Calculated properties

binary-encounter-Bethe (BEB) theory on Hartree-Fock orbitals with an ωB97M-V threshold run on gaseous Ru(allyl)Br(CO)2, name: (allyl)bromodicarbonylruthenium (remark: not checked against measurements; Hartree-Fock's electronic state may differ from DFT's) finished: total electron impact ionisation cross-section at 70 eV = 20.6 Å², total electron impact ionisation cross-section at 100 eV = 20.3 Å², total electron impact ionisation cross-section at 200 eV = 16.5 Å², total electron impact ionisation cross-section at 500 eV = 9.87 Å², total electron impact ionisation cross-section at 1000 eV = 6.04 Å²
r²SCAN run on monoclinic InGaZnO4 (IGZO) [P2/m], S dopant on an O site (S_O), with its cations ordered, on the O site with 3 In + 1 Zn neighbours at a mean 2.12 Å, net spin 0 μB at charge +4 and 1 μB at charge +3 (remark: it has rearranged away from the named sites; one charge is never the lowest (negative U); an unsure charge correction; one vibration describes it poorly; from an extrapolated curve; such barriers missed their lab check, and real ones can be far lower) finished: classical barrier to electron trapping by the defect in charge state +4, from configuration-coordinate curves = 0.17 eV, activation barrier for capture of an electron at charge +4, Marcus model = 0.13 eV, Marcus-theory energy barrier to hole capture, initial charge +3 = 0.17 eV
r²SCAN run on Mn at the coincidence interface of Cu(111) with Ti(0001), substituting on the most open Cu site, one solute atom per 0.66 nm², matched at 4:3 surface cells, rotated by 30°, Ti strained by -0.6% and -0.6% (remark: not checked against measurements; an idealized interface, with no sites tried inside the Ti) finished: segregation energy relative to a substitutional site in bulk Cu (negative = favorable segregation) = 0.02 eV
HSE06 on r2SCAN+rVV10 geometries run on unsupported 6-cation-layer ZrO2 (110) slab cleaved from the tetragonal P42/nmc phase, indexed on a 3.6 × 3.6 × 5.2 Å cell, with 1 HF taken up on each face per 26 Å² cell (remark: not checked against measurements; it may have no barrier to the lower form; only metastable) finished: surface energy (mean of both faces, relative to the crystal and free HF at 0 K) = 0.5 J/m^2, formation energy relative to monoclinic P21/c bulk and gas-phase HF at 0 K = 230.5 meV per cation, mean HF uptake energy per molecule, relative to the adsorbate-free film (negative if downhill) = -2.136 eV